At the r2SCAN level, interstitial H at the core of the 90° Shockley partial dislocation with Al core atoms in AlAs (#216) (Burgers vector 1/6⟨112⟩, line along ⟨110⟩, glide plane (111), core structure: glide set, with the double-period reconstruction, one defect per 16.1 Å of line) shows a shortest bond length of H at the dislocation core in the +1 charge state of 1.65 Å, a Loewdin partial charge of the hydrogen atom at the dislocation core, for overall defect charge +1 of -0.22 e, a lowest-energy site to core center distance (q = +1) of 1.9 Å and an excess Voronoi volume of its most stable site in the clean dislocation core, for charge state +1 of 0.2 %.
At the PBEsol level, hydrogen interstitial at an ⟨a⟩ edge dislocation with {10-10} glide plane in Zr (#194) (b = 1/3⟨11-20⟩, ξ ∥ [0001], gliding on (11̄00), periodic images of the defect 10.2 Å apart along the line) shows a nearest-neighbor distance of H at the dislocation core of 2.03 Å, a Loewdin partial charge of the hydrogen atom at the dislocation core of -0.16 e, a core-centre distance of the minimum-energy site of 3.6 Å and an excess Voronoi volume of its most stable site in the clean dislocation core of 4.2 %.